DFT results

Within r²SCAN, Mg2NiZn (space group Imm2) is found to have an unscreened intraband plasma energy of 5.71 eV, a lowest of the three principal unscreened plasma energies of 5.38 eV, an energy of the lowest-lying plasmon of 12.46 eV, a solar absorptivity of the opaque material of 36 %, a light transmittance τv of a 10 nm layer of 14 % and a width of the hyperbolic region of 0.00 eV.